Si2N2O [Cmc21, #36], boron-on-silicon substitution neighboring a fluorine-on-oxygen substitution, charge -1, spin 1/2, about C1 symmetry, nucleus: N with 3 Si at 1.69 to 1.91 Å, 1.91 Å from the atom with the most spin | HSE06 (remark: this charge is never the stable one) | isotropic ¹⁴N hfcc: 78.6 MHz | ¹⁴N anisotropic hyperfine constant b (A∥ = a + 2b): 4.43 MHz | ¹⁴N quadrupole coupling constant e²qQ/h: -2.11 MHz | EFG asymmetry parameter η: 0.19 | spin density integrated over the atom's Voronoi cell: 0.117 electrons | N_s↑ − N_s↓ in the atom's PAW sphere: 0.025 electrons